DFT results

compound	symmetry	case	functional	remark	result
CrTiSiN	R3m	-	DFT (PBEsol)	-	net spin moment 0.16 μ_B/atom
C15 TiCo2	Fd-3m	As_Ti, on 1 of 8 sublattice sites	hybrid DFT (HSE06)	-	energy of substitution -11.56 eV
ZnTe	P6422	Sn substituting for Zn, 1 in 12	hybrid DFT (HSE06)	-	unit-cell edge length a 4.322 Å; lattice constant c 9.940 Å; ΔV_atom/V_atom 2.881 %
La3Si2C2 (100)	I4/mmm	9.5-Å-thick slab	vdW-DF3-opt1	-	mean density of states in a window of roughly ±0.2 eV centred on EF 0.787 states/eV per atom
SrRuPF	P4/nmm	-	SG4	doubtful: it includes the strain energy of another functional's geometry	heat of formation -2.03 eV per atom
Ba2CoN2	I4/mmm	(001) surface, 12.7 Å film	DFT (r2SCAN)	doubtful	specific surface energy 0.55 J/m²
ScTe3	-	Vac_Sc^{0} in a sheet, 32-atom supercell, Sc-rich conditions	r²SCAN+SOC	doubtful: it includes the strain energy of another functional's geometry	E_form 4.45 eV
AuBi2As	-	(11-20)-oriented film, approximately 10 Å thick, indexed in the ordered unit cell, with Ni on the outermost Au sites	DFT (r2SCAN)	doubtful	mean density of states in a window of roughly ±0.2 eV centred on EF 0.521 states/eV per atom
L-Mg2NF (001)	-	10.0-Å-thick slab	HSE12s	-	spectral absorptance of the suspended film at a wavelength of 589 nm 0.000 %; spectral absorptance of the suspended film at a wavelength of 193 nm 6.990 %
Cd3Zn5Se8	Pmm2	neutral Zn vacancy (site 1 of 5), 32-atom cell, from the pure elements	PET-OMAD-S (machine-learned potential)	-	E_form 3.19 eV
FeBi2HfO6 (010)	P21/c	12.0-Å-thick slab	AM05	doubtful: it includes the strain energy of another functional's geometry	specific surface energy 0.89 J/m²
ordered Hf0.25Zr0.5Ti0.25Si2	Amm2	Ta_Zr, Ta doping level: 16.7%	DFT (r2SCAN)	-	unit-cell edge length a 7.257 Å; b-axis lattice constant 3.632 Å; lattice constant c 14.39 Å; average distance from the dopant site to its 10 nearest neighbors 2.766 Å; ΔV_atom/V_atom -1.189 %
Sc3VO7	C2221	Zr substituting for V, 1 in 4	hybrid DFT (HSE06)	doubtful: it includes the strain energy of another functional's geometry	energy of substitution 0.42 eV
Sn2HfSiO6	R3	isolated sheet, layer count 1	rVV10	-	heat of formation -2.35 eV per atom
ordered ZnS0.4Se0.2Te0.4	R3m	-	Stillinger-Weber (force field)	-	lowest zone-center optical phonon frequency (negative if imaginary) 42.48 1/cm
Co2Pt3Ni4	C2/m	Co_Pt^{0} (next to 4 Co, 6 Ni and 2 Pt), relative to the pure elements, supercell of 36 atoms	MACE-MPA-0 (machine-learned potential)	-	E_form 0.20 eV